Q: What does PBEsol ΔSCF on r2SCAN+rVV10 geometries give for an O atom (in Cl2H2MoO2; bonded to H and Mo; one of 2 alike) of the adsorbed product of the step O-MoCl3(OH)* + H2O → O-MoCl2(OH)2* + HCl (earlier: MoCl5 binds at O-H and loses Cl as HCl, then H2O replaces the grafted group's Cl with OH, releasing HCl) on low-cristobalite SiO2 (101) facet terminated by single silanols at 4.9/nm² (θ = 0.61 nm⁻²) (remark: its lab check passed, but had no case like this; the product may have lower forms)?
A: The core-level O 1s binding energy (from the vacuum level of the adsorbate-free surface, calibrated to one measured line) is 537.71 eV and the core-level O 1s binding-energy shift (relative to the substrate's own line) is -0.23 eV.